Calculated properties

We ran DFT-r2SCAN on tetragonal HfPd4Zn2Sn in P4/mmm and found that its partial DOS of Hf 5d states at EF per eV and Hf atom is 0.94, its partial DOS of Pd 4d states at EF per eV and Pd atom is 0.22, its partial DOS of Zn 3d states at EF per eV and Zn atom is 0.008, its partial DOS of Sn 5s states at EF per eV and Sn atom is 0.090 and its partial DOS of Sn 5p states at EF per eV and Sn atom is 0.31.
When TiCuZn in P-6m2 is calculated with DFT-r2SCAN, the volume-normalised absorption cross-section of a small spherical particle in water over 400–700 nm is 15 μm²/μm³ and the volume-normalised absorption cross-section of a small spherical particle in water over 700–1350 nm is 3.4 μm²/μm³.
When RbNaNpCl6 in P-31c is calculated with r²SCAN+rVV10, the saturation magnetic polarisation Js is 0.12 T.
When cubic V23C6 in Fm-3m is calculated with DFT-r2SCAN, the bulk modulus B is 238 GPa.
When Sr2GaGe in Amm2 is calculated with DFT-r2SCAN, the interband imaginary permittivity ε″ at 0.5 eV is 1.6, the interband imaginary permittivity ε″ at 0.75 eV is 6.9, the interband imaginary permittivity ε″ at 1 eV is 7.5, the interband imaginary permittivity ε″ at 1.25 eV is 12, the interband imaginary permittivity ε″ at 1.5 eV is 12 and the interband imaginary permittivity ε″ at 2 eV is 18.
We ran DFT-r2SCAN on Sr2Cu2In in Cmmm and found that its ρλ along the worst axis is 18.2 ×10⁻¹⁶ Ω m².
We ran DFT-r2SCAN on triclinic Rb2Al2O(PO4)2 in P-1 and found that its electron occupation of the 2p subshell per oxygen atom is 5.1 and its O 2p-band center vs. VBM (occupied states) is -2.49 eV.
When tetragonal Ba2LaCu2NbO8 in I4/mcm is calculated with r²SCAN shifted to the HSE06 gap, the ordinary index no at 589 nm (E ⊥ c) is 2.53 and the refractive index at 589 nm for light polarized along c is 2.15.